1. hydroxylated m-ZrO2(-111) slab carrying 4.5 bridging OH per nm², bis(ethylcyclopentadienyl)ruthenium adsorbed on a full inhibitor layer of aniline (bound by aniline + OH* → C6H6N* + H2O; 2.3 per nm²), less one molecule per cell,, 1.33 nm² cell: r2SCAN+rVV10 d(H_ads–Zr_surf), shortest 2.82 angstrom, z-position of the precursor Ru relative to the top heavy atom of the undisturbed layer 0.5 angstrom, net Bader charge of the adsorbed molecule 0.00 e